Calculated properties

We ran PBEsol on HSE06 geometries on vanadium (V, which isn't a vacancy) on Si's site next to interstitial F in 4H-SiC (P63mc) (4H polytype, charge -1, spin 1/2, on the hexagonal site of Si, about Cs symmetry, nucleus: Si with 1 F at 1.88 Å and 4 C at 1.91 to 1.94 Å, 3.08 Å from the atom with the most spin, mean of 2 alike) (remark: a mean over unlike nuclei or directions) and found that its spin density integrated over the atom's Voronoi cell is 0.011 electrons.